We ran PBE+D3(BJ) on ordered Na₀.₅Li₀.₅Cl (space group P4/mmm, No. 123) (remark: doubtful: the cell and its end members may not have kept one structure) and found that its energy relative to the composition-weighted average of NaCl and LiCl in their Fm-3m forms is 41.96 meV/atom.